Computed values

crystal	system	method	remark	⁶⁷Zn NQCC (C_Q) [MHz]
amorphous indium-zinc oxide (1:5 In:Zn)	Zn atom (bonded to 4 O at 1.95 to 2.06 Å), defect-free, quenched sample 5	r2SCAN with semicore states	such values missed their lab check; a learned potential made the glass	19.0
amorphous gallium-zinc oxide (1:5 Ga:Zn)	Zn atom (bonded to 4 O; 3.56 Å from the defect) at interstitial H (charge -1; as H on metal; nearest metals Zn at 1.7 Å, Zn at 1.8 Å, Zn at 2.8 Å, Zn at 3.3 Å and Zn at 3.4 Å)	LAK on r2SCAN geometries	such values missed their lab check; a learned potential made the glass; usually not the lowest form at this charge	26.4
amorphous indium-zinc oxide (1:2 In:Zn)	Zn atom (bonded to 4 O at 1.95 to 2.01 Å), defect-free, quenched sample 5	r2SCAN with semicore states	such values missed their lab check; a learned potential made the glass	7.8
amorphous gallium-zinc oxide (1:1 Ga:Zn)	Zn atom (bonded to 4 O; 3.30 Å from the defect) at an O vacancy holding one H (charge +1; as H on metal; the missing O was bonded to 2 Ga and 1 Zn; nearest metals Ga at 1.6 Å, Ga at 2.0 Å, Zn at 2.5 Å, Zn at 3.1 Å and Zn at 3.3 Å)	LAK on r2SCAN geometries	such values missed their lab check; a learned potential made the glass	-30.0